First-principles data

r2SCAN meta-GGA predicts that chalcopyrite BeSiN2 (I-42d) (remark: signs depend on the cell's orientation) has a r41 of 0.16 pm/V and a r63 of 0.15 pm/V. r2SCAN meta-GGA gives sinoite (disilicon dinitride oxide) (remark: signs depend on the cell's orientation) a r42 of -0.48 pm/V and a r33 of 0.22 pm/V. r2SCAN meta-GGA gives Mg3SeS2 (No. 9) (remark: signs depend on the cell's orientation) a r33 of -0.16 pm/V, a r21 of -0.14 pm/V, a r62 of -0.14 pm/V, a r11 of 0.12 pm/V, a r13 of 0.10 pm/V and a r23 of 0.09 pm/V. r2SCAN meta-GGA gives YSi3N5 (No. 19) (remark: signs depend on the cell's orientation) a r41 of 0.10 pm/V. r2SCAN meta-GGA predicts that carborundum (No. 156) (remark: signs depend on the cell's orientation) has a r22 of 0.26 pm/V, a r13 of 0.25 pm/V and a r33 of -0.23 pm/V. r2SCAN meta-GGA gives BaSrAl4O8 (Imm2) (remark: signs depend on the cell's orientation) a r23 of -0.29 pm/V and a r33 of -0.07 pm/V. r2SCAN meta-GGA predicts that calcium aluminum silicon nitride (No. 4) (remark: signs depend on the cell's orientation) has a r12 of 0.36 pm/V and a r61 of 0.24 pm/V. r2SCAN meta-GGA gives MgAl2SiN4 (I-42m) (remark: signs depend on the cell's orientation) a r63 of -0.80 pm/V and a r41 of -0.58 pm/V. r2SCAN meta-GGA predicts that BeAl2SiN4 (I-42m) (remark: signs depend on the cell's orientation) has a r41 of -0.64 pm/V and a r63 of -0.51 pm/V. r2SCAN meta-GGA predicts that aluminium tetraoxycarbide (No. 36) (remark: signs depend on the cell's orientation) has a r23 of -0.40 pm/V, a r33 of 0.40 pm/V, a r51 of 0.19 pm/V, a r13 of -0.17 pm/V and a r42 of 0.02 pm/V. r2SCAN meta-GGA predicts that BaCaAl4O8 (No. 44) (remark: signs depend on the cell's orientation) has a r33 of -0.29 pm/V and a r23 of -0.23 pm/V. r2SCAN and r2SCAN+rVV10 predicts that Al2TeSe2 (I41md) (remark: signs depend on the cell's orientation) has a r13 of -0.16 pm/V.